Computed values

rhombohedral TiNb3O6 (R-3) by r2SCAN (on a learned potential's structures, which DFT didn't relax again where its forces were small, with any size correction from that potential's own relaxations) => copper interstitial migration energy along the most favorable pathway 0.468 eV
orthorhombic Mg2GeSiN4 (Pmn21) by r2SCAN (on a learned potential's structures, which DFT didn't relax again where its forces were small, with any size correction from that potential's own relaxations) => copper interstitial migration energy along the most favorable pathway 0.274 eV
Mn(NO3)2 (Pa-3) by r2SCAN (on a learned potential's structures, which DFT didn't relax again where its forces were small, with any size correction from that potential's own relaxations) (remark: here with no correction for the supercell's size) => copper interstitial migration energy along the most favorable pathway 0.502 eV
gamma-magnesium orthogermanate, ion: Cu, by: interstitial, directions: 1 by r2SCAN (on a learned potential's structures, which DFT didn't relax again where its forces were small, with any size correction from that potential's own relaxations) => copper interstitial migration energy along the most favorable pathway 0.209 eV
monoclinic Hf2NbC2 (C2/c), ion: Cu, by: interstitial, directions: 1 by r2SCAN (on a learned potential's structures, which DFT didn't relax again where its forces were small, with any size correction from that potential's own relaxations) => copper interstitial migration energy along the most favorable pathway 1.58 eV
orthorhombic lithium cadmium vanadate (Cmcm), ion: Cu, by: interstitial, directions: 1 by r2SCAN (on a learned potential's structures, which DFT didn't relax again where its forces were small, with any size correction from that potential's own relaxations) => copper interstitial migration energy along the most favorable pathway 0.234 eV
BiSbO4 (Pnna), ion: Cu, by: interstitial, directions: 1 by r2SCAN (on a learned potential's structures, which DFT didn't relax again where its forces were small, with any size correction from that potential's own relaxations) => copper interstitial migration energy along the most favorable pathway 0.648 eV
ilmenite-type magnesium metastannate by r2SCAN (on a learned potential's structures, which DFT didn't relax again where its forces were small, with any size correction from that potential's own relaxations) => copper interstitial migration energy along the most favorable pathway 1.127 eV
orthorhombic La3VO6 (Cmc21) by r2SCAN (on a learned potential's structures, which DFT didn't relax again where its forces were small, with any size correction from that potential's own relaxations) => copper interstitial migration energy along the most favorable pathway 0.409 eV
monoclinic Gd2MoO6 (C2/c), ion: Cu, by: interstitial, directions: 1 by r2SCAN+U (on a learned potential's structures, which DFT didn't relax again where its forces were small, with any size correction from that potential's own relaxations) => copper interstitial migration energy along the most favorable pathway 0.989 eV
β-YDS by r2SCAN (on a learned potential's structures, which DFT didn't relax again where its forces were small, with any size correction from that potential's own relaxations) => copper interstitial migration energy along the most favorable pathway 0.395 eV
rutile titanium(IV) oxide (P42/mnm) by r2SCAN (on a learned potential's structures, which DFT didn't relax again where its forces were small, with any size correction from that potential's own relaxations) => copper interstitial migration energy along the most favorable pathway 0.092 eV
rhombohedral LiCa3OsO6 (R-3c) by r2SCAN (on a learned potential's structures, which DFT didn't relax again where its forces were small, with any size correction from that potential's own relaxations) => copper interstitial migration energy along the most favorable pathway 0.666 eV
trigonal RaSrTa4N8 (P-31m) by r2SCAN (on a learned potential's structures, which DFT didn't relax again where its forces were small, with any size correction from that potential's own relaxations) => copper interstitial migration energy along the most favorable pathway 0.776 eV
monoclinic Pb2Ti3O8 (C2/m) by r2SCAN (on a learned potential's structures, which DFT didn't relax again where its forces were small, with any size correction from that potential's own relaxations) => copper interstitial migration energy along the most favorable pathway 0.983 eV
trigonal SrGeTeO6 (P312) by r2SCAN (on a learned potential's structures, which DFT didn't relax again where its forces were small, with any size correction from that potential's own relaxations) => copper interstitial migration energy along the most favorable pathway 0.582 eV